DFT results

| Formula | Symmetry | Method | Result |
|---|---|---|---|
| AgC2MgO6 | P-1 | DFT-r2SCAN | effective mass of electrons at an angle of 5° to the crystallographic a axis 4.2 m_0; effective mass of electrons at an angle of 5° to [01−1] 14 m_0 |
| CsRbFe2Br8 | P-1 | r²SCAN+U+rVV10 | electron mass parallel to the a-axis 13 m_0 |
| K3S2Se2Ta | Fmm2 | r²SCAN+rVV10 | electron effective mass along the b axis 0.80 m_0; electron mass parallel to the a-axis 1.4 m_0; electron effective mass along c 2.0 m_0 |
| F6KRb3 | C2/m | DFT-r2SCAN | electron effective mass along the b axis 5.2 m_0; electron mass parallel to the a-axis 23 m_0 |